We ran r2SCAN ΔSCF on Zn on Ga's site next to interstitial Li in beta-Ga2O3 (C2/m) (charge 0, on the Ga site with 6 O at 1.94 to 2.07 Å, atom: O with 2 Ga at 1.81 Å and 1 Zn at 1.91 Å, 1.9 Å from the defect) (remark: such values missed their lab check) and found that its O 1s core-level shift relative to the same site in the perfect crystal is -0.39 eV, its ΔEB(O 1s) relative to the perfect-crystal O site average is -0.27 eV, its O 1s BE shift due to initial-state effects, relative to the same lattice site in the pristine bulk is -0.47 eV and its screening contribution to the O 1s binding-energy shift with respect to the corresponding site in the pristine crystal is 0.08 eV. We ran PBEsol ΔSCF on HSE06 geometries on an O atom (bonded to 1 Ga at 1.89 Å, 1 W at 1.90 Å and 1 In at 2.22 Å; bonded to the added W; 6.3 Å into the amorphous InGaZnO4 from the other interface) at W on Ga's site with added H (charge +3; spin moment 1 μB; 6.8 Å into the amorphous InGaZnO4 from the interface) in a stack of amorphous InGaZnO₄ with an amorphous SiO₂ overlayer (remark: atoms' shifts narrowly missed their lab check; one small model of the interface; the mean of any spin-split line; includes a wider rearrangement of the stack; an unsure alignment) and found that its core-level shift (CLS) of O 1s from its mean binding energy inside the pristine (defect-free) amorphous InGaZnO₄ is 1.39 eV. We ran LAK ΔSCF on r2SCAN geometries on an O atom (neighbours Zn at 2.01 Å (which has 4 O), In at 2.11 Å (5 O), In at 2.11 Å (6 O); 2.48 Å from the defect) at an O vacancy with one H 3.8 Å away (charge -1; as H on metal; the missing O was bonded to 3 In and 1 Zn; the metals nearest to the vacant site are Zn at 1.8 Å, In at 1.8 Å, In at 2.2 Å, Zn at 2.9 Å and In at 3.2 Å) in amorphous ternary oxide containing indium and zinc in a mole ratio of 2 to 1 (remark: not checked against measurements; a learned potential made the glass; it may ionize in a larger cell; metals trap two of the electrons, and in HSE06 such forms are almost never as stable as charge +1; without the cell's charged background, about 0.2 eV higher per unit of positive charge) and found that its ΔEB(O 1s) with respect to the pristine-film O average is -0.82 eV. We ran r2SCAN ΔSCF on r2SCAN+rVV10 geometries on an O atom (in CHO2; bonded to C, and to La of the surface; accepting 3 H bonds from O) of reacted HCOOH (split into CHO2 (on La) and H (on O)) on hydroxylated hexagonal La2O3(0001), with 10.0 OH per nm² (coverage 0.83 per nm²) (remark: not checked against measurements; one of several forms of this termination; the surface is metastable, as it has a lower form; other products may be lower; a little less sure, as it converged slowly) and found that its O 1s core-electron binding energy shift (ΔCEBE) relative to O bound to C in an isolated HCOOH molecule is -3.71 eV and its core-hole screening part of the O 1s CLS relative to O bonded to C in an isolated HCOOH molecule is -1.98 eV. We ran PBEsol ΔSCF on r2SCAN geometries on the magnesium–yttrium complex (Mg_Zr–Y_Zr) in monoclinic ZrO₂ (P2₁/c, No. 14) (charge -1, atom: O with 1 O at 1.49 Å, 1 Mg at 2.07 Å, 1 Zr at 2.23 Å and 1 Y at 2.86 Å, 2.1 Å from the defect) (remark: such values missed their lab check; less sure, as charge may have moved towards the hole) and found that its O 1s core-level shift relative to the same site in the perfect crystal is 1.94 eV and its ΔEB(O 1s) relative to the perfect-crystal O site average is 1.72 eV. We ran HSE06 ΔSCF on r2SCAN geometries on an O atom (neighbours In at 2.12 Å (which has 5 O), In at 2.18 Å (5 O), In at 2.19 Å (5 O), In at 2.23 Å (6 O); 2.71 Å from the defect) at an O vacancy (charge +2; the missing O was bonded to 2 In, 1 Ga and 1 Zn; nearest metals In at 2.3 Å, In at 2.5 Å, Ga at 2.5 Å, Zn at 2.5 Å and In at 3.3 Å) in amorphous InGaZnO_x (In/Ga/Zn molar ratio 1/2/1) (remark: not checked against measurements; a learned potential made the glass; without the cell's charged background, about 0.2 eV higher per unit of positive charge) and found that its ΔEB(O 1s) with respect to the pristine-film O average is 0.33 eV. We ran LAK ΔSCF on r2SCAN geometries on an O atom (neighbours Zn at 1.96 Å (which has 5 O), Zn at 1.97 Å (4 O), In at 2.13 Å (6 O), In at 2.25 Å (6 O)) in amorphous ternary oxide containing indium and zinc in a mole ratio of 1 to 2 (pristine structure from quench run 5) (remark: not checked against measurements; a learned potential made the glass) and found that its ΔEB(O 1s) with respect to the pristine-film O average is -0.48 eV. We ran PBEsol ΔSCF on r2SCAN geometries on an O atom (bonded to 1 Hf at 1.97 Å and 2 Mo at 2.00 to 2.08 Å; 4.1 Å from the defect's centre; 1.2 Å outside the electrode's outer plane) at Al on Hf's site (3.3 Å into the monoclinic HfO2(010) from the electrode's outer plane) in a stack of Mo(110)/monoclinic HfO₂(010)/Mo(110) with an excess of 5.6 O atoms nm⁻² (remark: atoms' shifts narrowly missed their lab check; one small model of the interface; atoms move off their sites) and found that its defect-induced shift in the O 1s binding energy of the same atom is 0.39 eV, its initial-state part of the defect-induced O 1s BE shift (same atom, with vs. without the defect) is 0.57 eV and its final-state component of the O 1s CLS vs. the same atom in the defect-free cell is -0.18 eV. We ran r2SCAN ΔSCF on an O atom (neighbours Zn at 1.88 Å (which has 3 O), In at 2.07 Å (5 O), In at 2.15 Å (5 O), Zn at 2.22 Å (5 O)) in amorphous InGaZnO_x (In/Ga/Zn molar ratio 2/1/3) (pristine structure from quench run 3) (remark: not checked against measurements; a learned potential made the glass) and found that its ΔEB(O 1s) with respect to the pristine-film O average is 0.20 eV. When an O atom (of a hydroxyl; neighbours In at 2.11 Å (which has 5 O), In at 2.46 Å (6 O), In at 2.51 Å (5 O); H at 0.977 Å; 0.98 Å from the defect) at interstitial H (charge -1; as a hydroxyl; nearest metals In at 2.6 Å, Ga at 2.8 Å, In at 2.9 Å, Ga at 3.0 Å and In at 3.1 Å) in amorphous InGaZnO_x (In/Ga/Zn molar ratio 2/3/1) is calculated with r2SCAN ΔSCF (remark: a learned potential made the glass; metals trap two of the electrons, and in HSE06 such forms are almost never as stable as charge +1; includes a lasting rearrangement of the glass; without the cell's charged background, about 0.2 eV higher per unit of positive charge), the ΔEB(O 1s) with respect to the pristine-film O average is 1.19 eV. When an O atom (bonded to 2 Al at 1.68 to 1.72 Å with an angle of 116°; 0.0 Å from the defect's centre; 1.5 Å into the amorphous Al2O3 from the interface) at an O dangling bond (backed by two Al) (charge -1; 1.5 Å into the amorphous Al2O3 from the interface) in a stack of Al₂O₃ (amorphous) on WSe₂ (monolayer) is calculated with r2SCAN ΔSCF on HSE06+D3(BJ) geometries (remark: atoms' shifts narrowly missed their lab check; one small model of the interface), the defect-induced shift in the O 1s binding energy of the same atom is -3.96 eV. We ran r2SCAN ΔSCF on an O atom (neighbours Ga at 1.86 Å (which has 4 O), In at 2.07 Å (5 O), In at 2.08 Å (6 O); 2.48 Å from the defect) at interstitial H (charge -1; as H on metal; nearest metals In at 1.7 Å, Ga at 2.6 Å, In at 2.7 Å, Ga at 2.8 Å and Zn at 2.8 Å) in amorphous InGaZnO_x (In/Ga/Zn molar ratio 1/4/1) (remark: not checked against measurements; a learned potential made the glass; usually not the lowest form at this charge; without the cell's charged background, about 0.2 eV higher per unit of positive charge) and found that its ΔEB(O 1s) with respect to the pristine-film O average is -0.23 eV. When an O atom (bonded to C, and to Zn of the surface; accepting an H bond from O) of intact adsorbed HCOOH on hydroxylated wurtzite ZnO(0001) (5.6 bridging OH/nm²) (surface concentration Γ = 0.92 nm⁻²) is calculated with HSE06 ΔSCF on r2SCAN+rVV10 geometries (remark: not checked against measurements; the slab has an unscreened polarization field; at best metastable, as a reacted form is lower; a bond of the surface opens), the O 1s core-electron binding energy shift (ΔCEBE) relative to O bound to C in an isolated HCOOH molecule is -4.60 eV. We ran r2SCAN ΔSCF on an O atom (neighbours In at 2.06 Å (which has 6 O), In at 2.09 Å (5 O), In at 2.11 Å (6 O); 2.67 Å from the defect) at an O vacancy with one H 3.7 Å away (charge -1; as H on metal; the missing O was bonded to 3 In; the metals nearest to the vacant site are In at 1.9 Å, In at 2.0 Å, In at 2.4 Å, In at 2.7 Å and Zn at 4.0 Å) in amorphous ternary oxide containing indium and zinc in a mole ratio of 5 to 1 (remark: not checked against measurements; a learned potential made the glass; the structure isn't a minimum in HSE06; it may ionize in a larger cell; metals trap two of the electrons, and in HSE06 such forms are almost never as stable as charge +1; without the cell's charged background, about 0.2 eV higher per unit of positive charge) and found that its ΔEB(O 1s) with respect to the pristine-film O average is -0.93 eV. When an O atom (neighbours Ga at 1.81 Å (which has 4 O), Zn at 1.94 Å (4 O), Zn at 2.02 Å (4 O), Zn at 2.21 Å (4 O)) in amorphous ternary oxide containing gallium and zinc in a mole ratio of 1 to 2 (pristine structure from quench run 4) is calculated with LAK ΔSCF on r2SCAN geometries (remark: not checked against measurements; a learned potential made the glass), the ΔEB(O 1s) with respect to the pristine-film O average is 0.11 eV. We ran LAK ΔSCF on r2SCAN geometries on an O atom (neighbours Ga at 1.80 Å (which has 4 O), In at 2.15 Å (6 O), In at 2.16 Å (6 O); 3.25 Å from the defect) at an O vacancy holding two H (charge 0; as two H on metals; the missing O was bonded to 2 In and 2 Ga; nearest metals Ga at 2.0 Å, Ga at 2.0 Å, In at 2.6 Å, In at 2.6 Å and Ga at 3.5 Å) in amorphous ternary oxide containing indium and gallium in a mole ratio of 2 to 1 (remark: not checked against measurements; a learned potential made the glass) and found that its ΔEB(O 1s) with respect to the pristine-film O average is 0.09 eV. When an O atom (bonded to 2 Si at 1.60 to 1.62 Å with an angle of 159°; 3.9 Å from the defect's centre; 1.9 Å into the amorphous SiO2 from the interface) at a Si dangling bond (backed by three Si, a centre of the Pb family) (charge -1; 0.6 Å into the Si from the interface) in a stack of SiO₂/Si(111) (model 2) is calculated with r2SCAN ΔSCF on HSE06 geometries (remark: atoms' shifts narrowly missed their lab check; one small model of the interface), the core-level shift (CLS) of O 1s from its mean binding energy inside the pristine (defect-free) amorphous SiO₂ is -0.94 eV. When an O atom (neighbours Ga at 1.80 Å (which has 4 O), Ga at 1.89 Å (3 O), Zn at 1.95 Å (5 O); 3.0 Å from the defect) at an O vacancy with one H 3.2 Å away (charge -1; as H on metal; the missing O was bonded to 1 In, 1 Ga and 2 Zn; the metals nearest to the vacant site are Ga at 1.5 Å, In at 1.9 Å, Zn at 2.2 Å, In at 3.0 Å and In at 3.6 Å) in amorphous InGaZnO_x (In/Ga/Zn molar ratio 2/1/2) is calculated with HSE06 ΔSCF on r2SCAN geometries (remark: not checked against measurements; a learned potential made the glass; metals trap two of the electrons, and in HSE06 such forms are almost never as stable as charge +1; without the cell's charged background, about 0.2 eV higher per unit of positive charge), the ΔEB(O 1s) with respect to the pristine-film O average is -0.12 eV. When an O atom (of a hydroxyl; neighbours Zn at 1.97 Å (which has 4 O), Zn at 2.07 Å (4 O), In at 2.34 Å (6 O); H at 0.993 Å; 0.99 Å from the defect) at interstitial H (charge +1; as a hydroxyl; nearest metals Zn at 2.3 Å, Zn at 2.4 Å, Zn at 2.5 Å, Zn at 2.6 Å and In at 2.8 Å) in amorphous In-Ga-Zn oxide (In:Ga:Zn = 1:3:6) is calculated with HSE06 ΔSCF on r2SCAN geometries (remark: a learned potential made the glass; includes a lasting rearrangement of the glass; without the cell's charged background, about 0.2 eV higher per unit of positive charge), the ΔEB(O 1s) with respect to the pristine-film O average is 1.30 eV. When an O atom (neighbours Ga at 1.84 Å (which has 4 O), Zn at 1.87 Å (3 O), Zn at 1.91 Å (4 O); 3.13 Å from the defect) at an O vacancy holding one H (charge +1; as H on metal; the missing O was bonded to 1 Ga and 2 Zn; nearest metals Ga at 1.7 Å, Zn at 2.0 Å, Zn at 2.2 Å, Zn at 2.9 Å and Zn at 3.8 Å) in amorphous ternary oxide containing gallium and zinc in a mole ratio of 1 to 1 is calculated with HSE06 ΔSCF on r2SCAN geometries (remark: not checked against measurements; a learned potential made the glass; without the cell's charged background, about 0.2 eV higher per unit of positive charge), the ΔEB(O 1s) with respect to the pristine-film O average is -0.57 eV. When an O atom (bonded to 1 Si at 1.53 Å; 0.0 Å from the defect's centre; 5.5 Å into the amorphous SiO2 from the interface) at an O dangling bond (backed by one Si) (charge -1; 5.5 Å into the amorphous SiO2 from the interface) in a stack of SiO2 on Si0.5Ge0.5(001) strained to Si is calculated with PBEsol ΔSCF on HSE06 geometries (remark: atoms' shifts narrowly missed their lab check; one small model of the interface; the alloy is an ordered stand-in), the core-level shift (CLS) of O 1s from its mean binding energy inside the pristine (defect-free) amorphous SiO₂ is -5.19 eV, the O 1s ΔBE (initial-state part, ref. mean BE inside a-SiO₂ without the defect) is -4.64 eV and the final-state contribution to the O 1s core-level shift relative to the mean line inside defect-free amorphous SiO₂ is -0.55 eV. We ran PBEsol ΔSCF on HSE06 geometries on an O atom (bonded to 1 H at 0.98 Å, 1 Si at 1.67 Å and 1 Hf at 2.35 Å; bonded to the added H; 0.5 Å into the amorphous SiO2 from the interface) at an O vacancy with added 2 H (charge +4; 0.7 Å into the amorphous SiO2 from the interface) in a stack of orthorhombic Hf₀.₅Zr₀.₅O₂(100)/amorphous SiO₂ stack (remark: atoms' shifts narrowly missed their lab check; one small model of the interface; the alloy is an ordered stand-in; the passivant doesn't stay bonded at the defect; includes this model's interface dipole) and found that its O 1s binding-energy shift relative to the defect-free orthorhombic Hf₀.₅Zr₀.₅O₂ mean line is 3.44 eV, its initial-state ΔEB of O 1s relative to the mean line in orthorhombic Hf₀.₅Zr₀.₅O₂ without the defect is 2.14 eV and its final-state contribution to the O 1s core-level shift relative to the average line inside defect-free orthorhombic Hf₀.₅Zr₀.₅O₂ is 1.30 eV. When an added O atom (bonded to 1 H at 0.96 Å and 1 Si at 1.64 Å with an angle of 119°; 0.6 Å into the amorphous SiO2 from the interface) at a Si dangling bond (backed by two Si and one Ge, a model of the Pb1 centre) with added OH (charge 0; 0.2 Å into the amorphous SiO2 from the interface) in a stack of SiO₂ on (001)-oriented Si₀.₇₅Ge₀.₂₅ strained to match the silicon lattice is calculated with HSE06 ΔSCF (remark: atoms' shifts narrowly missed their lab check; one small model of the interface; the alloy is an ordered stand-in), the core-level shift (CLS) of O 1s from its mean binding energy inside the pristine (defect-free) amorphous SiO₂ is -1.52 eV. When an O atom (bonded to 3 Zr at 2.02 to 2.45 Å and 1 Hf at 2.22 Å; 2.3 Å from the defect's centre; 2.7 Å into the amorphous Hf0.5Zr0.5O2 from the SiO2/Hf0.5Zr0.5O2 interface nearest the channel's lower face) at an O vacancy (charge +2; 0.9 Å into the amorphous Hf0.5Zr0.5O2 from the SiO2/Hf0.5Zr0.5O2 interface nearest the channel's lower face) in a stack of Hf0.5Zr0.5O2/SiO2 on Si(001) is calculated with PBEsol ΔSCF on HSE06 geometries (remark: atoms' shifts narrowly missed their lab check; one small model of the interface; includes a wider rearrangement of the stack; atoms move off their sites; a final state kept from drawing electrons into an empty level; includes this model's interface dipole), the O 1s BE shift vs. the mean BE inside defect-free a-SiO₂ on the channel's top surface is -0.95 eV, the O 1s initial-state shift relative to the mean line in the amorphous SiO₂ atop the channel, without the defect is 0.50 eV and the final-state effect on the O 1s core-level shift relative to the mean O 1s line of pristine amorphous SiO₂ on the channel's upper face is -1.45 eV. We ran HSE06 ΔSCF on an O atom (bonded to 2 Ge at 1.74 to 1.78 Å with an angle of 140°; 3.7 Å from the defect's centre; 1.8 Å into the amorphous GeO2 from the interface) at a Ge dangling bond (backed by three Ge) (charge 0; spin moment 1 μB; 0.8 Å into the Ge from the interface) in a stack of Ge(001)–GeO₂ interface (remark: atoms' shifts narrowly missed their lab check; one small model of the interface; the mean of any spin-split line) and found that its defect-induced shift in the O 1s binding energy of the same atom is -0.03 eV. We ran HSE06 ΔSCF on r2SCAN+rVV10 geometries on an O atom (in C2HF3O2; bonded to H and C; donating an H bond to O) of reacted CF3COOH (turned into C3H4F3O2 (with CH3 from the slab, on Si)) on amorphous SiO₂ slab with 2.1 –OSiMe3/nm² and 2.1 OH/nm² on its surface (surface concentration Γ = 0.69 nm⁻²) (remark: not checked against measurements; one small patch, and a learned potential made the glass; the surface is metastable, as it has a lower form; other products may be lower) and found that its O 1s core-level shift (CLS) from the O with H and C as bonded neighbors in an isolated CF₃COOH molecule is -3.43 eV. We ran HSE06 ΔSCF on an O atom (bonded to 3 Al at 1.72 to 1.88 Å; 3.5 Å from the defect's centre; 2.8 Å into the amorphous Al2O3 from the interface) at a Ga dangling bond (backed by two As and one O) with added F (charge 0; at the interface) in a stack of Al2O3 on cation-terminated In0.5Ga0.5As(001) (remark: atoms' shifts narrowly missed their lab check; one small model of the interface; the alloy is an ordered stand-in) and found that its defect-induced shift in the O 1s binding energy of the same atom is -0.25 eV. When an O atom (bonded to 3 Hf at 2.04 to 2.16 Å; 5.1 Å from the defect's centre; 5.8 Å into the amorphous HfO2 from the other interface) at an O vacancy (charge -2; spin moment 2 μB; 5.1 Å into the amorphous HfO2 from the interface) in a stack of amorphous Al₂O₃ with an amorphous HfO₂ overlayer is calculated with HSE06 ΔSCF (remark: atoms' shifts narrowly missed their lab check; one small model of the interface; the mean of any spin-split line; includes a wider rearrangement of the stack), the core-level shift (CLS) of O 1s from its mean binding energy inside the pristine (defect-free) amorphous HfO₂ is -0.71 eV. We ran r2SCAN ΔSCF on HSE06 geometries on an O atom (bonded to 1 Al at 1.76 Å and 2 In at 2.06 to 2.09 Å; 2.9 Å from the defect's centre; 2.2 Å into the amorphous In3GaZn2O8 from the interface) at an O vacancy with added S (charge 0; 0.4 Å into the amorphous Al2O3 from the interface) in a stack of amorphous In₃GaZn₂O₈ with an amorphous Al₂O₃ overlayer (remark: atoms' shifts narrowly missed their lab check; one small model of the interface; includes a wider rearrangement of the stack) and found that its core-level shift (CLS) of O 1s from its mean binding energy inside the pristine (defect-free) amorphous In₃GaZn₂O₈ is 0.21 eV. When the O atom (of those within 4 Å) whose 1s level changes most at an O vacancy (charge 0) in amorphous In-Ga-Zn oxide (In:Ga:Zn = 1:3:2) is calculated with LAK ΔSCF on r2SCAN geometries (remark: not checked against measurements; a learned potential made the glass; some sites include a lasting rearrangement of the glass), the average O 1s chemical shift for oxygen bonded to 1 In, 2 Ga and 1 Zn (4 sites, relative to the mean oxygen binding energy in the defect-free film) is 0.44 eV and the average O 1s chemical shift for oxygen bonded to 1 In, 1 Ga and 1 Zn (3 sites, relative to the mean oxygen binding energy in the defect-free film) is -0.26 eV. When the aluminum–indium complex (Al_Hf–In_Hf) in monoclinic HfO₂ (P2₁/c, No. 14) (charge -2, atom: O with 1 Al at 1.86 Å, 1 Hf at 2.08 Å and 1 In at 2.16 Å, 1.9 Å from the defect) is calculated with HSE06 ΔSCF on r2SCAN geometries (remark: such values missed their lab check), the O 1s core-level shift relative to the same site in the perfect crystal is -0.93 eV and the ΔEB(O 1s) relative to the perfect-crystal O site average is -1.19 eV. When an O atom (neighbours Ga at 1.84 Å (which has 4 O), Ga at 1.89 Å (4 O), Ga at 1.95 Å (5 O); 2.71 Å from the defect) at an O vacancy (charge 0; the missing O was bonded to 3 Ga; nearest metals Ga at 1.5 Å, Ga at 1.8 Å, Ga at 2.4 Å, Ga at 2.9 Å and In at 3.6 Å) in amorphous ternary oxide containing indium and gallium in a mole ratio of 1 to 5 is calculated with LAK ΔSCF on r2SCAN geometries (remark: not checked against measurements; a learned potential made the glass), the ΔEB(O 1s) with respect to the pristine-film O average is 1.03 eV.